crystal  symmetry  system  theory  remark  result
clean (100) facet of TiN  -  ordered monolayer of the carboxylic acid C19H38O2 (R-COOH → RCOO* + ½ H2, R = octadecyl), Γ = 3.2 molecules nm⁻², 2/cell  rev-vdW-DF2  not checked against measurements  reaction energy per molecule (from the uncoated surface and the gas, negative if favourable) -3.61 eV; reaction energy per area (from the uncoated surface and the gas, negative if favourable) -11.6 eV/nm²; work function of the uncoated surface 3.19 eV
wurtzite AlN  -  Al-site Re (Re_Al), charge -1, spin 5/2, about C3v symmetry, nucleus: N with 4 Al at 1.89 to 1.90 Å, 3.26 Å from the atom with the most spin  DD-PBE0 on HSE06 geometries  -  isotropic ¹⁴N hyperfine coupling a 1.73 MHz; axial ¹⁴N hyperfine coupling b (A∥ = a + 2b) 0.28 MHz; quadrupole coupling eQVzz/h of ¹⁴N -0.11 MHz; net spin on the atom (in its Voronoi cell) 0.026 electrons
macedonite (PbTiO3)  -  Pb-site vanadium, atoms exchanged with reservoirs of the pure elements  r2SCAN with HSE06 band edges  not checked against measurements  formation energy with Fermi level in mid gap -1.44 eV; most stable charge with Fermi level in mid gap 1 e
wurtzite GaN  P63mc  vacancy of Ga next to interstitial F, net spin 0 μB at charge -2 and 1 μB at charge -3  HISS  a lower electronic state was found; one charge is never the lowest (negative U); such values missed their lab check  vertical photoionization energy (electron release from charge -3) 3.86 eV; vertical emission energy if radiative (hole capture at charge -3) 0.20 eV